* rhombohedral niobium tin oxide NbSnO$_4$ (space group R$\bar{3}$m, no. 166): PBEsol density 7.100 g/cm³, mean distance to the nearest neighbour 2.120 Å, lattice constant a 3.585 Å, lattice constant c 17.37 Å, mean distance from the Nb site to its 8 nearest neighbours 2.134 Å
* cubic potassium hexabromoselenate(IV) (K$_2$SeBr$_6$) (space group Fm$\bar{3}$m, no. 225): PBE0@PBE calculated smallest direct gap 3.728 eV
* hexagonal Cu-Au-Sn compound Cu$_3$Au$_3$Sn$_2$ (space group P$\bar{6}$m2, no. 187), under biaxial strain of -0.8% in the (10$\bar{1}$0) plane: PBEsol volume 16.6 Å³ per atom
* SnSi2Ge3 (space group Imm2), +2.4% biaxial strain in the (001) plane: PBE (remark: doubtful: the gap is so narrow that the bands may be crossed or inverted) calculated band gap 0.07 eV
* orthorhombic ZnCdGeO$_4$ (space group Imma, no. 74), +1.5% biaxial (010) strain at constant perpendicular cell length: PBEsol mean in-plane stress, positive in tension 5.184 GPa
* monoclinic SnGaYMgN$_4$ (space group Pm, no. 6), at the lattice parameters of MgInGaSnN$_4$: PET-OMat-S (machine-learned potential) bulk modulus 141 GPa
* rhombohedral tungsten molybdenum nitride WMoN$_2$ (space group R3, no. 146): PBEsol elastic constant C33 823.2 GPa, elastic constant C44 304.4 GPa
* monoclinic lanthanum yttrium lutetium oxide La$_2$Y$_3$LuO$_9$ (space group Cm, no. 8), under biaxial strain of -3% in the (100) plane: PBE energy relative to the unstrained cell 21.09 meV/atom, mean in-plane stress, positive in tension -7.639 GPa